harmonic transition-state theory on r²SCAN+rVV10//rev-vdW-DF2 run on SiH₂Cl₂* → SiHCl₂* + H* on Cl-precovered, Si-terminated TaSi₂(101̄2) (9.2 Cl/nm²), in-plane cell area 1.53 nm² (remark: the same calculation in rev-vdW-DF2 missed its lab check on clean surfaces' barriers; the surface itself rearranges; the layer rearranges into a lower form than its reference; it may split as it lands; the layer has a lower arrangement that the search missed; the barrier may be too high, as the path starts above the reactants' lowest state; counts from the reactant's rearranged layer; the top may be too high, as its layer is in a higher form than the reactant's; may include a further rebuilding of the surface; the layer is metastable) finished: log10 of the forward rate constant in s⁻¹ at 200 °C = -13.8, log10 of the forward rate constant in s⁻¹ at 300 °C = -9.3, log10 of the forward rate constant in s⁻¹ at 400 °C = -6.2
DFT-HSE06 run on a Ga vacancy near the interface of pseudomorphic Al0.5Ga0.5N on GaN(0001), 1.6 Å into the Al0.5Ga0.5N from interface 1, the Ga face, (0001), of GaN against Al0.5Ga0.5N, at a site bonded to 4 N (remark: one site in one model; a metastable level; a broken-symmetry spin state; this method missed its lab check) finished: E(+1/0) − E_V, with E_V of GaN = 0.63 eV, E_CBM(GaN) − ε(+1/0) = 2.58 eV, E(+1/0) − E_V, with E_V of Al₀.₅Ga₀.₅N = 0.95 eV, E_CBM(Al₀.₅Ga₀.₅N) − ε(+1/0) = 3.19 eV
HSE06 on r²SCAN geometries run on amorphous In-Ga oxide (In:Ga = 1:2), defect-free (remark: such values missed their lab check; a learned potential made the glass) finished: mean absolute ¹⁷O quadrupolar coupling constant C_Q averaged over 8 quenched samples = 4.67 MHz, mean ¹⁷O QCC magnitude (C_Q, lowest of 8 quenched configurations) = 4.47 MHz, largest site-averaged ¹⁷O C_Q magnitude among 8 quenched models = 5.00 MHz, 1σ variation of the mean ¹⁷O C_Q magnitude across 8 quenched samples = 0.18 MHz, average magnitude of the ⁷¹Ga quadrupole coupling constant C_Q, mean of 8 quenched samples = 17.6 MHz, average magnitude of the ⁷¹Ga quadrupole coupling constant C_Q, minimum of 8 quenched samples = 16.4 MHz
r²SCAN+rVV10 run on GeSe glass, reaction Ge-Ge + HF → Ge-F + H-Ge of one molecule with one Ge-Ge bond, typical 2.5 Å Ge–Ge bond, attacked Ge bonded to 2 Se and 2 Ge, leaving Ge to 2 Se and 2 Ge at angles 92°, 99°, 144° to the bond, transition state (remark: a learned potential made the glass) finished: imaginary frequency ω_i of the unstable mode in an otherwise rigid glass = 205 cm^-1, Ge···Ge separation between the attacked centre and the departing atom = 3.52 Å, separation between the Ge under attack and the incoming molecule's F = 2.16 Å, separation between the incoming molecule's F and the transferred H = 1.12 Å, d(Ge_leaving–H_transferred) = 1.77 Å
B3LYP-D4/C-PCM run on 1st TS of In-N scission in InN wet etching (etchant HF, water solvent, cluster model In(OH)F(H₂O)-NHIn(OH)₂(H₂O)), 3 further explicit waters, etchant at 1 mol/L, a path on which the metal first binds the new group; at this point: In-F forms finished: indium–nitrogen separation along the bond to the leaving group = 2.169 Å, imaginary-mode frequency ν_i (magnitude) = 84 cm^-1, In-F distance (forming bond) = 2.526 Å, entering group–reaction centre–leaving group angle = 79 degrees
ωB97M-V//ωB97X-D3(BJ) run on gas-phase dissociative electron attachment e⁻ + LaEt2(NH2) → LaEt2⁻ (rearranged) + NH2 (remark: not checked against measurements) finished: minimum energy thermochemically required for the reaction at 0 K = 3.58 eV
optB86b-vdW on r²SCAN geometries run on ZrC (space group Fm3̄m), vacancy-mediated migration of Hf, replacing zirconium, with a zirconium-site vacancy as its partner (remark: not checked against measurements; a lower resting form isn't counted) finished: binding energy of the solute–vacancy pair (positive values mean binding) = 0.02 eV
DFT-r2SCAN run on monoclinic ZrO₂, Mg-on-Zr substitution neighboring a C-on-O substitution, charge -2, at a 3-fold site of O, C1 symmetry, local vibrational mode: the only one (remark: may lie within the host's longitudinal optical band) finished: fraction of the mode's kinetic energy localized on the defect's C atom = 0.67, fraction of the mode's kinetic energy on one O atom 1.53 Å from the defect C atom = 0.19
DFT-r2SCAN run on cubic Y₂O₃, O vacancy defect neighboring a Si-on-Y substitution, charge +1, on the Y site with 6 O at 2.25 to 2.33 Å, atom: Si with 3 O at 1.73 to 1.74 Å, part of the defect finished: QTAIM atomic charge of Si in the ground state = 1.79 e
DFT-r2SCAN run on GaSb (space group F4̄3m), tensile axis [111], superimposed isotropic tension held at 2 GPa, remaining stresses relaxed, with the hydrostatically expanded crystal as the stress and strain reference finished: d(Ga–Sb) of the most stretched bond at tensile strain ε = 12.5% = 3.008 Å, d(Ga–Sb) of the most stretched bond at tensile strain ε = 13.8% = 3.061 Å, d(Ga–Sb) of the most stretched bond at tensile strain ε = 15% = 3.111 Å, d(Ga–Sb) of the most stretched bond at tensile strain ε = 15.6% = 3.143 Å, d(Ga–Sb) of the most stretched bond at tensile strain ε = 16.2% = 3.175 Å, d(Ga–Sb) of the most stretched bond at tensile strain ε = 17.5% = 3.242 Å
RPBE//rev-vdW-DF2 run on splitting of surface-bound CH₃C(CH₂)N into surface-bound CH₂C(CH₂)N and one hydrogen adatom on the nickel/silicon-terminated (010) face of NiSi (b the shortest axis, c the longest) (remark: not checked against measurements) finished: energy change of the surface reaction, each species adsorbed on its own = 0.02 eV
r²SCAN+rVV10 run on hydroxyl-covered β-Ga₂O₃(010) surface bearing 5.8 terminal and 5.8 bridging OH groups nm⁻², reaction O-H* + Sn(iPr)(NMe2)3 → O-Sn(iPr)(NMe2)2* + HNMe2 (first ligand exchange), A = 1.37 nm² per surface cell finished: ΔE_ZPE of the intrinsic activation barrier (adsorbed state → TS) = -0.09 eV, ZPE correction to the apparent activation barrier, measured from the separated reactants = -0.06 eV, zero-point energy correction to the adsorption energy before reaction = 0.03 eV, zero-point energy correction to the reaction energy from the separated reactants to the separated products = 0.01 eV
r²SCAN+rVV10 run on single calcium adatom on suspended monolayer MoSe₂ (1H polytype) without defects, at its final position after adsorption (remark: the spin state depends on the k-mesh) finished: Hirshfeld moment on Ca = 0.57 Bohr magnetons, N↑ − N↓ = 2 Bohr magnetons
rev-vdW-DF2 run on SiCl₃* → SiCl₂* + Cl* on O-precovered, Si-terminated NiSi₂(111) (7.8 O/nm²), in-plane cell area 1.15 nm² (remark: this method missed its lab check on clean surfaces' barriers; the surface itself rearranges; the layer rearranges into a lower form than its reference; the layer has a lower arrangement that the search missed; counts from the reactant's rearranged layer; the search may have missed a lower arrangement of the layer; may include a further rebuilding of the surface) finished: energy barrier for the surface reaction from the adsorbed initial state = 0.25 eV
ωB97M-V//ωB97X-D3(BJ) run on gaseous Co(CO)2(NO)(NMe3), name: dicarbonyl(nitrosyl)(trimethylamine)cobalt (remark: spin-contaminated) finished: Co 3d character of the excess-electron orbital in the fragmented anion = 82 %, Co 4s character of the excess-electron orbital in the fragmented anion = 8 %, RMS radius of the excess-electron orbital in the fragmented anion = 1.1 Å
CCSD(T)//ωB97X-D3(BJ) run on gas-phase dissociative ionization e⁻ + SbMe2(NEtMe) → SbMe(NEtMe)⁺ + CH3 + 2 e⁻ (remark: not checked against measurements) finished: minimum energy thermochemically required for the reaction at 0 K = 8.68 eV
HSE06 on r²SCAN geometries run on amorphous InZnO_x (In/Zn = 1/1), O atom (bonded to 2 In and 2 Zn at 1.97 to 2.25 Å), no defects, quench #6 (remark: such values missed their lab check; a learned potential made the glass) finished: ¹⁷O quadrupole coupling C_Q (eQV_zz/h) = -1.63 MHz
r²SCAN+rVV10 run on otherwise hydrogen-terminated Si(110) surface, band of the Si-H stretch of SiH bonded to Ge and two Si (one mode per cell) at the reacting site after the step AsH3(g) → AsH2* + H* (at two bonded surface atoms (bare Ge and bare Ge)), in-plane cell area of 1.3 nm² (remark: not checked against measurements; the product may have lower forms) finished: I_IR per cell (E ⊥ surface) = 6.0 km/mol
DD-PBE0 on HSE06 geometries run on 4H-SiC (space group P6₃mc), H interstitial defect neighboring a Ti-on-Si substitution, 4H polytype, charge 0, spin 1/2, on the quasi-cubic site of Si, about Cs symmetry, nucleus: Si with 4 C at 1.84 to 1.93 Å, 2.83 Å from the atom with the most spin (remark: this charge is never the stable one) finished: spin density integrated over the atom's Voronoi cell = 0.017 electrons
DD-RSH-CAM run on Si₂CN₄ (space group Aea2), Be-on-C substitution finished: (3+/4+) level relative to the valence band maximum = 1.51 eV, (3+/4+) level's depth below the conduction band minimum = 5.95 eV, (-/0) level relative to the valence band maximum = 3.36 eV, (-/0) level's depth below the conduction band minimum = 4.10 eV, (2-/-) level relative to the valence band maximum = 4.23 eV, (2-/-) level's depth below the conduction band minimum = 3.23 eV
optB86b-vdW on r²SCAN geometries run on NbSi2 (space group P6222), W on Nb's site (remark: not checked against measurements) finished: solution energy of W relative to bulk W and bulk Nb = 0.84 eV
r²SCAN+rVV10 run on hydroxylated wurtzite ZnO(0001), with 5.6 bridging OH per nm², band of the antisymmetric Si-C stretch of CH3 bonded to Si (mixed with the rock of CH3 bonded to Si; 2 modes per cell) at the reacting site after the step O-H* + SiMe3(NMe2) → O-SiMe3* + HNMe2, 1.1 nm² cell (remark: the slab has an unscreened polarization field; the product may have lower forms) finished: d_avg of the bonds involved in the stretching mode = 1.879 Å, Cartesian interatomic force constant along the bond = 14.0 eV/Å², share of the assigned vibration in the band = 57 %
r²SCAN ΔSCF on r²SCAN+rVV10 geometries run on bare θ-TaN(0001), ending in Ta, C atom (in C2H5; bonded to 2 H and C, and to 3 Ta of the surface) of reacted EtSH (split into C2H5 (on Ta), S (on Ta) and H (on Ta)), coverage 1.12 per nm² (remark: its lab check passed, but had no case like this; the surface is metastable, as it has a lower form; other products may be lower) finished: binding energy of the C 1s photoemission line (zero at the Fermi level, calibrated using one measured line) = 284.69 eV
r²SCAN+rVV10 run on low-cristobalite SiO₂(101) (single-silanol coverage: 4.9 nm⁻²), band of the N-H stretch of NH bonded to Mo and N (mixed with the symmetric N-H stretch of weakly hydrogen-bonded NH2 bonded to N; one mode per cell) at the reacting site after the step O-MoCl4* + N2H4 → O-MoCl3(NHNH2)* + HCl (earlier: MoCl5 binds at O-H and loses Cl as HCl), in-plane cell area of 1.6 nm² (remark: such values missed their lab check in r2SCAN+rVV10; the product may have lower forms; rough for a hydrogen-bonded group) finished: fundamental frequency in the Morse oscillator model = 3267 cm^-1
G0W0@ωB97X-D3(BJ)//ωB97X-D3(BJ) run on gaseous SiH3(iPr-amd), name: (N,N'-diisopropylacetamidinato)silane (remark: not checked against measurements) finished: binding energy of occupied level 21, counted from the highest, with levels of like energy grouped = 20.2 eV, binding energy of occupied level 22, counted from the highest, with levels of like energy grouped = 22.3 eV, binding energy of occupied level 23, counted from the highest, with levels of like energy grouped = 23.7 eV, binding energy of occupied level 24, counted from the highest, with levels of like energy grouped = 25.0 eV, binding energy of occupied level 25, counted from the highest, with levels of like energy grouped = 27.0 eV, binding energy of occupied level 26, counted from the highest, with levels of like energy grouped = 29.1 eV
harmonic transition-state theory on optB88-vdW//rev-vdW-DF2 run on surface reaction HCOOH* → HCO* + OH* on the (321) facet of Mo precovered with 1.8 acac nm⁻², 1.67 nm² cell, acac: acetylacetonate (remark: the same calculation in rev-vdW-DF2 missed its lab check on clean surfaces' barriers; the layer has a lower arrangement that the search missed) finished: log10 of the forward rate constant in s⁻¹ at 200 °C = 10.4, log10 of the forward rate constant in s⁻¹ at 300 °C = 10.8, log10 of the forward rate constant in s⁻¹ at 400 °C = 11.1, base-10 logarithm of the per-site reverse rate constant in s⁻¹ at 300 °C and unit coverages = -5.9
DFT-r2SCAN run on Mo₃Si (space group Pm3̄n), Pt hopping between interstitial positions finished: Bader charge on Pt at the saddle point = -1.68 e, m_Pt at the TS = 0 Bohr magnetons, defect relaxation volume in the saddle-point configuration = 27.3 Å³, d_min(Pt-Si) at the TS = 2.08 Å, d_min(Pt-Mo) at the TS = 2.40 Å
DFT-PBEsol run on Hf at the coincidence interface of Cu(111) with Ta-terminated trigonal Ta2N(0001), one solute atom per 0.72 nm², matched at 13:9 surface cells, rotated by 13.9°, Ta2N strained by -1.2% and -1.2% (remark: the same calculation in r2SCAN missed its lab check; an idealized interface, with no sites tried inside the Ta2N; the conductor would break within itself first) finished: effect of solute on work of separation, per solute atom, Rice-Wang (positive = cohesion-enhancing, negative = embrittling), Ta₂N-side fracture surface carrying the solute = 0.73 eV
HSE06 on r²SCAN geometries run on amorphous phase of In-Ga-Zn-O with 3:1:1 cation stoichiometry, O atom (bonded to 2 In, 1 Ga and 1 Zn at 1.99 to 2.35 Å), no defects, quench #7 (remark: such values missed their lab check; a learned potential made the glass) finished: ¹⁷O quadrupole coupling C_Q (eQV_zz/h) = 3.26 MHz
LAK on r²SCAN geometries run on amorphous phase of In-Ga-Zn-O with 5:1:6 cation stoichiometry, O atom (of a hydroxyl; neighbours Zn at 1.98 Å (which has 4 O), Zn at 2.15 Å (4 O), In at 2.16 Å (5 O); H at 0.979 Å; 0.98 Å from the defect) at interstitial H (charge -1; as a hydroxyl; nearest metals Zn at 2.3 Å, Zn at 2.4 Å, Zn at 2.5 Å, In at 2.9 Å and Zn at 2.9 Å) (remark: such values missed their lab check; a learned potential made the glass; it may ionize in a larger cell; metals trap two of the electrons, and in HSE06 such forms are almost never as stable as charge +1; includes a lasting rearrangement of the glass) finished: ¹⁷O quadrupole coupling C_Q (eQV_zz/h) = -5.96 MHz, EFG asymmetry parameter η = 0.56
DFT-r2SCAN run on zinc-blende GaP (space group F-43m), B migration by the interstitial mechanism, path: the lowest for long-range travel, charge -1 (remark: a rival form or path lies close; not checked against measurements) finished: lowest principal component of the activation elastic dipole tensor, transition state minus the orientation average of the ground state (positive if the crystal expands) = -6.2 eV, intermediate principal component of the activation elastic dipole, saddle point minus orientation-averaged ground state (positive if it expands the crystal) = -0.1 eV, maximum eigenvalue of the elastic dipole difference P_saddle − ⟨P_gs⟩, with ⟨ ⟩ the average over orientations (positive = expansive) = 12.0 eV
transition-state theory on PBEsol with r²SCAN+rVV10's prefactor run on single Co adatom on 1.5%-biaxially-tensile-strained monolayer WS₂ (remark: the same calculation in r2SCAN+rVV10 missed its lab check on barriers) finished: rate constant k_hop(25 °C) per path, easiest direction = 0.00070 s⁻¹, rate constant k_hop(100 °C) per path, easiest direction = 1.1 s⁻¹, rate constant k_hop(250 °C) per path, easiest direction = 4400 s⁻¹, rate constant k_hop(400 °C) per path, easiest direction = 450000 s⁻¹